Calculated properties

[HSE06 on r2SCAN geometries] InGaZnO4 (amorphous), In atom (neighbours O at 2.03, 2.04, 2.05 and 2.09 Å; nearest metal Ga at 3.24 Å; 5.73 Å from the defect) at an O vacancy (charge +1; the missing O was bonded to 2 In, 1 Ga and 1 Zn; nearest metals In at 2.0 Å, Zn at 2.2 Å, Ga at 2.3 Å, In at 2.8 Å and Zn at 3.2 Å) (remark: not checked against measurements; a learned potential made the glass; it may ionize in a larger cell; this method's Ga and In couplings were 30 to 70% too small in two measured radicals; the isotropic part lacks core polarization; this form is never the stable one in HSE06): isotropic hyperfine parameter a for In-115 = 53.4 MHz, smallest-magnitude eigenvalue of the In-115 hyperfine matrix = 52.5 MHz, second-strongest principal hyperfine coupling to the indium-115 nucleus = 52.8 MHz, ¹¹⁵In hyperfine interaction along the principal axis of strongest coupling = 54.8 MHz